ordered MgTe₀.₃₇₅Se₀.₆₂₅ (Cm, no. 8) by rVV10 -> mass density 3.414 g/cc, average nearest-neighbor distance 2.627 Å, lattice constant b 9.030 Å, average distance from the Mg site to its first coordination shell 2.806 Å
ordered AlP₀.₅Sb₀.₅ (Ama2, no. 40) by HSE06 -> mass density 3.495 g/cc, average nearest-neighbor distance 2.442 Å, unit-cell parameter a 8.225 Å, lattice constant b 8.240 Å, c 11.59 Å
Sr₂AlNbO₆ (P4/mmm, no. 123), P4/mmm order with 33% unlike pairs by HSE06 -> mass density 5.427 g/cc, average nearest-neighbor distance 2.080 Å
TmAgSe₂ (P-42₁m, no. 113) by PBEsol -> mass density 7.749 g/cc, average nearest-neighbor distance 2.700 Å, unit-cell parameter a 6.677 Å, c 4.179 Å, Se-site bond length averaged over the 5 nearest neighbours 2.764 Å; vs lab value: TmAgSe2 (orthorhombic, AgErSe2 type, P212121): density = 7.35 g/cm³ (X-ray density)
C₂₂H₁₂Se₂ (P1, no. 1) by rVV10 -> mass density 1.866 g/cc, average nearest-neighbor distance 1.221 Å, unit-cell parameter a 6.251 Å, lattice constant b 7.789 Å, c 16.03 Å, Se-site bond length averaged over the 2 nearest neighbours 1.913 Å
RbCrSnSe4 (P1), P1 order with 56% unlike pairs by r²SCAN -> mass density 4.587 g/cc, average nearest-neighbor distance 2.712 Å, unit-cell parameter a 7.622 Å, lattice constant b 9.359 Å, c 10.05 Å
YGaBr₆ (Fm-3m, no. 225) by HSE06 -> mass density 3.540 g/cc, average nearest-neighbor distance 2.564 Å, unit-cell parameter a 10.62 Å, Br-site bond length averaged over the 2 nearest neighbours 2.655 Å
Sc₃Ag₂Cu (P-3m1, no. 164) by r²SCAN -> mass density 6.037 g/cc, average nearest-neighbor distance 2.866 Å, unit-cell parameter a 4.753 Å, c 11.64 Å, average distance from the Ag site to its first coordination shell 3.044 Å
Lu₃TiO (Pm-3m, no. 221) by PBEsol -> mass density 10.06 g/cc, average nearest-neighbor distance 2.489 Å, unit-cell parameter a 4.598 Å, Lu-site bond length averaged over the 2 nearest neighbours 2.299 Å
ErAl₂ (Fd-3m, no. 227), +2.4% biaxial strain in the (001) plane by PBEsol -> mass density 6.007 g/cc, average nearest-neighbor distance 2.921 Å, shortest bond length from Er to its first coordination sphere 3.219 Å, longest Er bond length in the first coordination shell 3.413 Å, perpendicular strain ε⊥ along the (001) normal -0.897 %; vs lab value: unstrained ErAl2 (Fd-3m): density = 6.203 g/cm³ (X-ray density)
RuRh₄Ni₅ (P3m1, no. 156) by PBEsol -> mass density 10.98 g/cc, average nearest-neighbor distance 2.516 Å, unit-cell parameter a 2.620 Å, c 20.51 Å, Rh-site bond length averaged over the 12 nearest neighbours 2.625 Å
ThNI (P4/nmm, no. 129) by rev-vdW-DF2 -> mass density 7.967 g/cc, average nearest-neighbor distance 2.735 Å, unit-cell parameter a 4.108 Å, c 9.212 Å, Th-site bond length averaged over the 4 nearest neighbours 2.350 Å; vs lab value: a = 4.107, c = 9.242 Å (PbFCl type)
ZnLuAlTe4 (I-4) by r²SCAN -> mass density 5.285 g/cc, average nearest-neighbor distance 2.675 Å, unit-cell parameter a 6.468 Å, c 11.68 Å, Lu-site bond length averaged over the 4 nearest neighbours 2.909 Å
U₂Fe₂Ga (P4/mbm, no. 127) by PBEsol -> mass density 13.75 g/cc, average nearest-neighbor distance 2.513 Å, unit-cell parameter a 6.909 Å, c 3.326 Å, Fe-site bond length averaged over the 9 nearest neighbours 2.662 Å
Cs₅AuO₂Se (P4/mmm, no. 123) by HSE06 -> mass density 4.735 g/cc, average nearest-neighbor distance 2.742 Å, unit-cell parameter a 5.916 Å, c 9.744 Å, Se-site bond length averaged over the 12 nearest neighbours 3.979 Å
MgGa₂SiO₆ (R3, no. 146) by r²SCAN -> mass density 5.199 g/cc, average nearest-neighbor distance 1.845 Å, unit-cell parameter a 4.896 Å, c 13.28 Å, Si-site bond length averaged over the 6 nearest neighbours 1.806 Å
Pd₅Li₂Sb (I4/mmm, no. 139) by PBEsol -> mass density 9.728 g/cc, average nearest-neighbor distance 2.599 Å, unit-cell parameter a 4.148 Å, c 13.25 Å, Li-site bond length averaged over the 12 nearest neighbours 2.682 Å
TaCo₆Ag₅ (Cmmm, no. 65) by r²SCAN -> mass density 10.29 g/cc, average nearest-neighbor distance 2.664 Å, unit-cell parameter a 3.877 Å, lattice constant b 11.34 Å, c 7.883 Å, average distance from the Ag site to its first coordination shell 2.809 Å
Ga8Bi4As3Sb (P3m1) by r²SCAN -> mass density 6.439 g/cc, average nearest-neighbor distance 2.583 Å, unit-cell parameter a 4.282 Å, c 28.26 Å, Bi-site bond length averaged over the 4 nearest neighbours 2.697 Å
Mg₃Pd₄Sn₂ (P-3m1, no. 164) by r²SCAN -> mass density 7.948 g/cc, average nearest-neighbor distance 2.747 Å, unit-cell parameter a 4.537 Å, c 8.625 Å, Sn-site bond length averaged over the 14 nearest neighbours 2.989 Å
Na₄HClBr₂ (P2/m, no. 10) by PBEsol -> mass density 2.657 g/cc, average nearest-neighbor distance 2.750 Å, unit-cell parameter a 6.904 Å, lattice constant b 3.997 Å, c 6.916 Å, conventional unit cell angle β 109.3 degrees
Sr2BaPBi (P4/mmm) by r²SCAN -> mass density 4.511 g/cc, average nearest-neighbor distance 3.159 Å, unit-cell parameter a 5.777 Å, c 6.094 Å, Ba-site bond length averaged over the 2 nearest neighbours 3.047 Å
Sb₂Ga₃P₄As (R3m, no. 160) by r²SCAN -> mass density 4.427 g/cc, average nearest-neighbor distance 2.455 Å, unit-cell parameter a 3.855 Å, c 56.97 Å, Sb-site bond length averaged over the 4 nearest neighbours 2.807 Å
Ru₂CoAl (P4/mmm, no. 123) by r²SCAN -> mass density 9.232 g/cc, average nearest-neighbor distance 2.562 Å, unit-cell parameter a 4.180 Å, c 2.965 Å, Co-site bond length averaged over the 8 nearest neighbours 2.562 Å
In2O3 (Cmcm) by r²SCAN -> mass density 7.730 g/cc, average nearest-neighbor distance 2.171 Å, unit-cell parameter a 3.089 Å, lattice constant b 10.26 Å, c 7.530 Å, In-site bond length averaged over the 6 nearest neighbours 2.226 Å; vs lab value: In2O3 (bixbyite, Ia-3): density = 7.12 g/cm³ (theoretical density from X-ray cell)
RuCo₄NiPt₂ (R-3m, no. 166) by r²SCAN -> mass density 12.64 g/cc, average nearest-neighbor distance 2.515 Å, unit-cell parameter a 4.185 Å, c 20.42 Å, Pt-site bond length averaged over the 14 nearest neighbours 2.729 Å
TiGa₇ (Fm-3m, no. 225), +0.5% biaxial strain in the (001) plane by r²SCAN -> mass density 6.679 g/cc, average nearest-neighbor distance 2.862 Å, shortest bond length from Ga to its first coordination sphere 2.862 Å, longest Ga bond length in the first coordination shell 2.876 Å, perpendicular strain ε⊥ along the (001) normal -0.461 %
CaCoPt₂Ga₄ (R-3m, no. 166) by PBEsol -> mass density 9.634 g/cc, average nearest-neighbor distance 2.602 Å, unit-cell parameter a 4.181 Å, c 26.24 Å, Pt-site bond length averaged over the 10 nearest neighbours 2.697 Å
NbSn₂S₄Se₂ (P3m1, no. 156) by r2SCAN+D3(BJ) -> mass density 4.920 g/cc, average nearest-neighbor distance 2.603 Å, unit-cell parameter a 3.535 Å, c 19.23 Å, Sn-site bond length averaged over the 6 nearest neighbours 2.596 Å
FeAl₅ (P-62m, no. 189), spins alternating (10-11) planes by PBEsol -> mass density 3.725 g/cc, average nearest-neighbor distance 2.638 Å
Mg3Sn2S3Te2 (R3m) by PBEsol -> mass density 4.739 g/cc, average nearest-neighbor distance 2.758 Å, unit-cell parameter a 4.000 Å, c 50.21 Å, Mg-site bond length averaged over the 6 nearest neighbours 2.771 Å
MnCo₂Ge (Fm-3m, no. 225), -0.8% biaxial strain in the (001) plane by r²SCAN -> mass density 8.931 g/cc, average nearest-neighbor distance 2.456 Å, shortest bond length from Ge to its first coordination sphere 2.456 Å, longest Ge bond length in the first coordination shell 2.456 Å, perpendicular strain ε⊥ along the (001) normal 0.880 %